Computed values

Crystal & Space group & System & Method & Result \\
\hline
Co3 Si5 Y2 & C2/c & - & DFT (r2SCAN) & cell volume per atom 14.6 Å³ per atom \\
TlGe3SbTe5 & R3m & - & evGW0 from r2SCAN & E$_{g}$^dir (evGW₀) 0.82 eV \\
B6 Ba6 O18 Sr1 Zr1 & R$\bar{3}$ & - & G₀W₀@r2SCAN & one-shot GW band gap 7.02 eV \\
Cu1 Na1 Se2 & P2$_{1}$/c & - & DFT (r2SCAN) & formation energy from the elements -0.53 eV/atom \\
hexagonal Mn3Ge & P63/mmc & - & DFT (r2SCAN) & formation energy from the elements -0.12 eV/atom \\
skutterudite cobalt triphosphide & - & H at an interstitial site & DFT (r2SCAN) & net spin moment change of the simulation cell after inserting one hydrogen atom 1 μB \\
Cr1 Ge1 O4 & I4$_{1}$md & (110) surface & DFT (r2SCAN) & work function 7.04 eV \\
LaPd5Sn3 & Cmcm & - & DFT (r2SCAN) & net spin moment 0.00 μB/atom \\
BaCu2Sb2 & P4/nmm & - & DFT (r2SCAN) & density 7.14 g/cm³; energy relative to competing phases -9 meV atom⁻¹; cohesive energy of the solid 3.53 eV/atom; DOS(E$_{F}$) 0.32 per eV per atom \\
Ba2 Ge3 Zn6 & P$\bar{6}$2m & - & DFT (r2SCAN) & bulk modulus B$_{0}$ 54 GPa \\
NbVSi4 & P2 & - & DFT (r2SCAN) & calculated bandgap 0.00 eV \\
Cr1 Lu1 O4 & I4$_{1}$/amd & - & r2SCAN+U & net spin moment 0.17 μB/atom \\